Simulation summary

compound & symmetry & case & functional & remark & maximum zone-center phonon frequency (no LO-TO splitting) [cm⁻¹] \\
\hline
Mg5S2Te3 & I-4m2 & - & PBEsol & without LO-TO splitting & 331 \\
Rb3CuI2 & Immm & +0.5% biaxial strain in the (001) plane & SG4 & without LO-TO splitting & 74 \\
hexagonal HfZrAsP & P6₃mc & - & PET-OMat-S (machine-learned potential) & without LO-TO splitting & 373 \\
Ga2GeS & I-42d & - & r²SCAN & without LO-TO splitting & 299 \\
orthorhombic Hg₂Mg₂STe₂Se & Amm2 & - & PET-OMat-S (machine-learned potential) & without LO-TO splitting & 296 \\
monoclinic Ba₅SeS₃Te & Cm & - & PBEsol & without LO-TO splitting & 199 \\
trigonal calcium yttrium sulfide Ca₂YS₃ & P3̄m1 & -3% uniaxial strain along [0001] & r²SCAN & without LO-TO splitting & 312 \\
rhombohedral Ga₄BAs₅ & R3m & +1% uniaxial strain along [11-20], other dimensions held & r²SCAN & without LO-TO splitting & 633 \\